With transition-state theory with Eckart tunneling on ωB97M-V//ωB97X-D3(BJ), we obtain for the abstraction reaction B(CH3)3 + Cl → B(CH2)(CH3)2 + HCl in the gas phase (remark: a lower saddle may exist; overstated, as the saddle lies below the reactants) a log10 of the bimolecular rate constant in cm³/(molecule·s) at 100 °C (high-pressure limit) of -9.7, a log10 of the bimolecular rate constant in cm³/(molecule·s) at 200 °C (high-pressure limit) of -10.0, a log10 of the bimolecular rate constant in cm³/(molecule·s) at 300 °C (high-pressure limit) of -10.1 and a log10 of the bimolecular rate constant in cm³/(molecule·s) at 400 °C (high-pressure limit) of -10.2.

Calculations on the gas-phase abstraction Rh(EtCp)(chd) + OH → Rh(cyclo[C(CHCH3)CHCHCHCH])(chd) + H2O (chd: 1,3-cyclohexadiene) with transition-state theory with Eckart tunneling on PW6B95-D3(BJ)//ωB97X-D3(BJ) (remark: not checked against measurements; a lower saddle may exist; overstated, as the saddle lies below the reactants) yield a log10 of the bimolecular rate constant in cm³/(molecule·s) at 100 °C (high-pressure limit) of -10.9, a log10 of the bimolecular rate constant in cm³/(molecule·s) at 200 °C (high-pressure limit) of -11.3, a log10 of the bimolecular rate constant in cm³/(molecule·s) at 300 °C (high-pressure limit) of -11.6 and a log10 of the bimolecular rate constant in cm³/(molecule·s) at 400 °C (high-pressure limit) of -11.7.

With transition-state theory with Eckart tunneling on CCSD(T)//ωB97X-D3(BJ), we obtain for the vapor-phase ligand metathesis of Sn(CH3)4 with GeH4 giving SnH(CH3)3 and GeH3CH3 (remark: not checked against measurements; its basis overbinds saddles with such heavy atoms, so the barrier is probably too low) a log10 of the bimolecular rate constant in cm³/(molecule·s) at 100 °C (high-pressure limit) of -53.0, a log10 of the bimolecular rate constant in cm³/(molecule·s) at 200 °C (high-pressure limit) of -44.4, a log10 of the bimolecular rate constant in cm³/(molecule·s) at 300 °C (high-pressure limit) of -38.9 and a log10 of the bimolecular rate constant in cm³/(molecule·s) at 400 °C (high-pressure limit) of -34.9.

Calculations on the gas-phase abstraction Si(OCH3)4 + NH2 → Si(OCH2)(OCH3)3 + NH3 with transition-state theory with Eckart tunneling on PBE0-D3(BJ)//ωB97X-D3(BJ) yield a log10 of the bimolecular rate constant in cm³/(molecule·s) at 100 °C (high-pressure limit) of -14.2, a log10 of the bimolecular rate constant in cm³/(molecule·s) at 200 °C (high-pressure limit) of -14.0, a log10 of the bimolecular rate constant in cm³/(molecule·s) at 300 °C (high-pressure limit) of -13.8 and a log10 of the bimolecular rate constant in cm³/(molecule·s) at 400 °C (high-pressure limit) of -13.6.

With transition-state theory with Eckart tunneling on PW6B95-D3(BJ)//ωB97X-D3(BJ), we obtain for the vapor-phase ligand metathesis of TaCl5 with Ga(CH3)3 giving Ta(CH3)Cl4 and Ga(CH3)2Cl (remark: not checked against measurements; overstated, as the saddle lies below the reactants) a log10 of the bimolecular rate constant in cm³/(molecule·s) at 100 °C (high-pressure limit) of -12.2, a log10 of the bimolecular rate constant in cm³/(molecule·s) at 200 °C (high-pressure limit) of -12.7, a log10 of the bimolecular rate constant in cm³/(molecule·s) at 300 °C (high-pressure limit) of -13.0 and a log10 of the bimolecular rate constant in cm³/(molecule·s) at 400 °C (high-pressure limit) of -13.2.

With transition-state theory with Eckart tunneling on PBE0-D3(BJ)//ωB97X-D3(BJ), we obtain for the gas-phase proton-transfer reaction WCl5 + HBr → WBrCl4 + HCl (remark: the same calculation in ωB97M-V missed its lab check on rates; strong spin-orbit coupling is left out) a log10 of the bimolecular rate constant in cm³/(molecule·s) at 100 °C (high-pressure limit) of -13.6, a log10 of the bimolecular rate constant in cm³/(molecule·s) at 200 °C (high-pressure limit) of -13.5, a log10 of the bimolecular rate constant in cm³/(molecule·s) at 300 °C (high-pressure limit) of -13.3 and a log10 of the bimolecular rate constant in cm³/(molecule·s) at 400 °C (high-pressure limit) of -13.2.

With transition-state theory with Eckart tunneling on ωB97M-V//ωB97X-D3(BJ), we obtain for the gas-phase protolysis MgCp2 + N2H4 → Mg(NH2NH)Cp + CpH (remark: this method missed its lab check on rates) a log10 of the bimolecular rate constant in cm³/(molecule·s) at 100 °C (high-pressure limit) of -23.7, a log10 of the bimolecular rate constant in cm³/(molecule·s) at 200 °C (high-pressure limit) of -21.6, a log10 of the bimolecular rate constant in cm³/(molecule·s) at 300 °C (high-pressure limit) of -20.1 and a log10 of the bimolecular rate constant in cm³/(molecule·s) at 400 °C (high-pressure limit) of -19.0.

Calculations on the vapor-phase ligand metathesis of SiH2I2 with BCl3 giving SiHClI2 and BHCl2 with transition-state theory with Eckart tunneling on CCSD(T)//ωB97X-D3(BJ) (remark: not checked against measurements; its basis overbinds saddles with such heavy atoms, so the barrier is probably too low) yield a log10 of the bimolecular rate constant in cm³/(molecule·s) at 100 °C (high-pressure limit) of -28.6, a log10 of the bimolecular rate constant in cm³/(molecule·s) at 200 °C (high-pressure limit) of -25.7, a log10 of the bimolecular rate constant in cm³/(molecule·s) at 300 °C (high-pressure limit) of -23.8 and a log10 of the bimolecular rate constant in cm³/(molecule·s) at 400 °C (high-pressure limit) of -22.5.

With transition-state theory with Eckart tunneling on PBE0-D3(BJ)//ωB97X-D3(BJ), we obtain for the gas-phase proton-transfer reaction GeCl2(OH)2 + H2O → GeCl(OH)3 + HCl (remark: the same calculation in ωB97M-V missed its lab check on rates; part of the path wasn't followed, so the barrier may be higher) a log10 of the bimolecular rate constant in cm³/(molecule·s) at 100 °C (high-pressure limit) of -21.5, a log10 of the bimolecular rate constant in cm³/(molecule·s) at 200 °C (high-pressure limit) of -20.0, a log10 of the bimolecular rate constant in cm³/(molecule·s) at 300 °C (high-pressure limit) of -19.1 and a log10 of the bimolecular rate constant in cm³/(molecule·s) at 400 °C (high-pressure limit) of -18.4.

Calculations on the gas-phase proton-transfer reaction TiF2I2 + HF → TiF3I + HI with transition-state theory with Eckart tunneling on CCSD(T)//ωB97X-D3(BJ) (remark: the same calculation in ωB97M-V missed its lab check on rates; its basis overbinds saddles with such heavy atoms, so the barrier is probably too low) yield a log10 of the bimolecular rate constant in cm³/(molecule·s) at 100 °C (high-pressure limit) of -18.1, a log10 of the bimolecular rate constant in cm³/(molecule·s) at 200 °C (high-pressure limit) of -17.0, a log10 of the bimolecular rate constant in cm³/(molecule·s) at 300 °C (high-pressure limit) of -16.3 and a log10 of the bimolecular rate constant in cm³/(molecule·s) at 400 °C (high-pressure limit) of -15.7.

Calculations on the gas-phase ligand exchange Co(acac)2 + SiH(CH3)3 → CoH(acac) + Si(CH3)3(OC(CH3)(CHC(CH3)(O))) (acac: acetylacetonate) with transition-state theory with Eckart tunneling on r2SCAN-D4//ωB97X-D3(BJ) (remark: not checked against measurements) yield a log10 of the bimolecular rate constant in cm³/(molecule·s) at 100 °C (high-pressure limit) of -27.8, a log10 of the bimolecular rate constant in cm³/(molecule·s) at 200 °C (high-pressure limit) of -25.0, a log10 of the bimolecular rate constant in cm³/(molecule·s) at 300 °C (high-pressure limit) of -23.3 and a log10 of the bimolecular rate constant in cm³/(molecule·s) at 400 °C (high-pressure limit) of -22.1.

With transition-state theory with Eckart tunneling on PW6B95-D3(BJ)//ωB97X-D3(BJ), we obtain for the gas-phase proton-transfer reaction Si(OCH3)4 + CH3CH2OH → Si(OCH2CH3)(OCH3)3 + CH3OH (remark: the same calculation in ωB97M-V missed its lab check on rates) a log10 of the bimolecular rate constant in cm³/(molecule·s) at 100 °C (high-pressure limit) of -27.8, a log10 of the bimolecular rate constant in cm³/(molecule·s) at 200 °C (high-pressure limit) of -25.2, a log10 of the bimolecular rate constant in cm³/(molecule·s) at 300 °C (high-pressure limit) of -23.5 and a log10 of the bimolecular rate constant in cm³/(molecule·s) at 400 °C (high-pressure limit) of -22.2.

With transition-state theory with Eckart tunneling on PW6B95-D3(BJ)//ωB97X-D3(BJ), we obtain for the gas-phase proton-transfer reaction VCl4 + H2O2 → V(OOH)Cl3 + HCl (remark: the same calculation in ωB97M-V missed its lab check on rates) a log10 of the bimolecular rate constant in cm³/(molecule·s) at 100 °C (high-pressure limit) of -17.5, a log10 of the bimolecular rate constant in cm³/(molecule·s) at 200 °C (high-pressure limit) of -16.8, a log10 of the bimolecular rate constant in cm³/(molecule·s) at 300 °C (high-pressure limit) of -16.3 and a log10 of the bimolecular rate constant in cm³/(molecule·s) at 400 °C (high-pressure limit) of -15.9.

With transition-state theory with Eckart tunneling on ωB97M-V//ωB97X-D3(BJ), we obtain for the gas-phase proton-transfer reaction SiH(CH3)3 + PH3 → CH3Si(CH3)2PH2 + H2 (remark: this method missed its lab check on rates) a log10 of the bimolecular rate constant in cm³/(molecule·s) at 100 °C (high-pressure limit) of -48.7, a log10 of the bimolecular rate constant in cm³/(molecule·s) at 200 °C (high-pressure limit) of -41.5, a log10 of the bimolecular rate constant in cm³/(molecule·s) at 300 °C (high-pressure limit) of -36.6 and a log10 of the bimolecular rate constant in cm³/(molecule·s) at 400 °C (high-pressure limit) of -33.0.

Calculations on the gas-phase protolysis Pt(CH3)CpF2 + HF → PtCpF3 + CH4 with transition-state theory with Eckart tunneling on r2SCAN-D4//ωB97X-D3(BJ) (remark: the same calculation in ωB97M-V missed its lab check on rates) yield a log10 of the bimolecular rate constant in cm³/(molecule·s) at 100 °C (high-pressure limit) of -39.8, a log10 of the bimolecular rate constant in cm³/(molecule·s) at 200 °C (high-pressure limit) of -34.0, a log10 of the bimolecular rate constant in cm³/(molecule·s) at 300 °C (high-pressure limit) of -30.3 and a log10 of the bimolecular rate constant in cm³/(molecule·s) at 400 °C (high-pressure limit) of -27.6.

With transition-state theory with Eckart tunneling on ωB97M-V//ωB97X-D3(BJ), we obtain for the gas-phase silylation SiH(N(CH3)2)3 + Si2H6 → CH3N(CH3)SiH(SiH3)N(CH3)CH3 + SiH3N(CH3)2 (remark: not checked against measurements) a log10 of the bimolecular rate constant in cm³/(molecule·s) at 100 °C (high-pressure limit) of -39.7, a log10 of the bimolecular rate constant in cm³/(molecule·s) at 200 °C (high-pressure limit) of -34.8, a log10 of the bimolecular rate constant in cm³/(molecule·s) at 300 °C (high-pressure limit) of -31.5 and a log10 of the bimolecular rate constant in cm³/(molecule·s) at 400 °C (high-pressure limit) of -29.1.